Computed values

Ag3GaO8P2 (C2/m, monoclinic) was studied in HSE06+BSE, where its n at 589 nm including e–h interaction equals 1.983. CaCuGaSr (R3m, rhombohedral) was studied in r2SCAN+rVV10, where its E_f equals -0.27 eV per atom.